Simulation summary

compound, case, theory, remark, core-level C 1s binding-energy shift (relative to C bonded to 4 H in gaseous CH4) [eV], final-state (screening) part of the C 1s shift (relative to C bonded to 4 H in gaseous CH4) [eV]
(101) face of alpha-cristobalite SiO2 carrying 4.9 hydroxyls per square nanometre as single silanols, "C atom (in C8H17N2Ni; bonded to 2 N and C) of the adsorbed product of the step O-H* + Ni(iPr-amd)2 → O-Ni(iPr-amd)* + HiPr-amd (iPr-amd = N,N'-diisopropylacetamidinato), surface coverage 0.61 nm⁻²", r2SCAN ΔSCF on r2SCAN+rVV10 geometries, "not checked against measurements; the product may have lower forms; less sure, as electrons probably drifted into a level that the hole pulls down", 1.58, -2.15